DFT results

Task: estimate the ωB97X-D3(BJ) result for gaseous Fe(chd)(CO)3 (name: tricarbonyl(1,3-cyclohexadiene)iron).
Answer: zero point energy (ZPE) 4.178 eV

Task: estimate the ωB97X-D3(BJ) result for gaseous W(CO)5(NMe3)⁻ (doublet, anion of: pentacarbonyl(trimethylamine)tungsten).
Answer: zero point energy (ZPE) 4.427 eV

Task: estimate the ωB97X-D3(BJ) result for gaseous VCl3(OSiMe3)⁺ (singlet, cation of: trichloro(trimethylsiloxo)vanadium).
Answer: zero point energy (ZPE) 3.302 eV

Task: estimate the ωB97X-D3(BJ) result for gaseous P(SMe)3⁻ (doublet, anion of: tris(methanethiolato)phosphine).
Answer: zero point energy (ZPE) 3.207 eV